DFT results

[transition-state theory on r2SCAN+rVV10] amorphous SiO2 surface with an OH density of 4.1 nm⁻², etch step (*O)3Si(OH) + H2O(g) → (*O)2Si(OH)2 + *OH (H2O breaking the Si-O back bond), at one SiO₄ unit with initial-state Si–O distances of 1.60, 1.63, 1.64 and 1.64 Å, lateral cell area 1.45 nm² (remark: this method missed its lab check on barriers; a higher saddle may lie on the way; one patch of a glass that a learned potential made; one site of one small amorphous model; the surface is metastable, as it has a lower form): base-10 logarithm of the forward rate per unoccupied site in s⁻¹, from the gas at 1 Torr, 25 °C = -14.0, base-10 logarithm of the forward rate per unoccupied site in s⁻¹, from the gas at 1 Torr, 250 °C = -7.3, base-10 logarithm of the forward rate per unoccupied site in s⁻¹, from the gas at 1 Torr, 600 °C = -3.7, log10 of the rate constant (s⁻¹) from the adsorbed state at 25 °C = -13.2, log10 of the rate constant (s⁻¹) from the adsorbed state at 250 °C = -2.2, log10 of the rate constant (s⁻¹) from the adsorbed state at 600 °C = 3.6
[ωB97X-D3(BJ)] gaseous Ru(NH2NH)(C2H5)(CO)2: electric dipole moment = 4.06 D
[r2SCAN + Landauer transport] Cl substituting for Al at the Σ11 (113)[1-10] symmetric tilt grain boundary in L12 Al3Sc, solute coverage of 0.9 nm⁻² (remark: this method missed its lab check on pure metals' clean boundaries; may not be converged): solute-induced increase in specific grain boundary resistance = 0.060 fΩ m², resistance–area product (RA) = 1.80 fΩ m², mean reflection coefficient for electrons = 50.7 %, Landauer–Büttiker conductance per unit area = 0.2819 ×10¹⁵ S/m²
[rev-vdW-DF2//r2SCAN+rVV10] H2S/monoclinic HfO2(001) adsorption system, bare surface, coverage 0.95 per nm², reacted: split into SH (on Hf) and H (on O), 1 S-H bond opened (remark: not checked against measurements; the surface is metastable, as it has a lower form; other products may be lower): energy change on reactive adsorption of the gas-phase molecule (negative if exothermic) = -2.03 eV